First-principles data

With r²SCAN+rVV10, we obtain for a (010)-oriented surface of monoclinic LiAgMg2Pd(PO4)2(SO4) in C2/c an E_vac − E_VBM of 6.07 eV. Calculations on an orthorhombic Sr2AgO3(001) slab in Immm with DFT-r2SCAN yield a work function Φ of 2.57 eV. With DFT-r2SCAN, we obtain for Ta4Ga2C3 in P-3m1 a density ρ of 12.42 g cm⁻³, a decomposition energy (negative if stable) of 32 meV/atom, a cohesive energy per atom of 7.23 eV per atom and a density of states at the Fermi level of 0.25 per eV per atom. With DFT-r2SCAN, we obtain for 2H-NbS2 a density ρ of 4.24 g cm⁻³, a decomposition energy (negative if stable) of -6 meV/atom and a cohesive energy per atom of 5.33 eV per atom. Experiment gives NbS2 (P63/mmc) a density of 4.41 g/cm³ (hexagonal). Experiment gives NbS2 (phase not stated) a cohesive energy of 5.68 eV per atom. With HSE06+D3, we obtain for AgCu2SbS4 in I-4 a net magnetic moment μ of 0.00 μB/atom. Calculations on rhombohedral BaTaF6 in R-3 with DFT-r2SCAN yield a net magnetic moment μ of 0.00 μB/atom. With DFT-r2SCAN, we obtain for the (100) surface of Ti5O4 in I4/m a work function Φ of 2.92 eV. With r²SCAN+rVV10, we obtain for tetragonal SrYSb in P4/nmm a calculated electronic band gap of 0.00 eV. Calculations on Fe5Co3 in Im-3m with DFT-r2SCAN yield a mean formation energy of a set of vacancies of 1.93 eV. With DFT-r2SCAN, we obtain for monoclinic LaB3O6 in C2/c a decomposition energy (negative if stable) of 7 meV/atom. Calculations on NbS3-HP in P21/m with r²SCAN+rVV10 yield a formation enthalpy of -0.97 eV per atom. Calculations on rhombohedral Ta6In3C4 in R-3m with DFT-r2SCAN yield a density ρ of 12.34 g cm⁻³, a decomposition energy (negative if stable) of 25 meV/atom, a cohesive energy per atom of 7.09 eV per atom and a density of states at the Fermi level of 0.19 per eV per atom. With DFT-r2SCAN, we obtain for the (110) surface of Mg3(AsO4)2 in P21/c an E_vac − E_VBM of 7.51 eV. Calculations on the (01-11) surface of Ge3Si in P3m1 with DFT-r2SCAN (remark: may be polar) yield a surface energy per unit area of 1.25 J/m^2. With DFT-r2SCAN, we obtain for a neutral Pt vacancy in Pt3In2 in Pnma (Pt-rich) an E_f of 0.52 eV. With RPBE, we obtain for the (0001) surface of La3YIr2 in R-3m (slab: large) a RPBE Ead(CO) of -0.88 eV.